HgAg2GeSSe3 (Cm, #8) was studied in DFT-LDA, where its lowest q = 0 optical phonon frequency ν_opt (minus sign if imaginary) equals 21.19 cm-1.

the Zr-Ti-Zn-In compound ZrTi2ZnIn2 (I4/mmm, #139) was studied in DFT (r2SCAN) (remark: without LO-TO splitting), where its ω_max(Γ) equals 257 cm-1.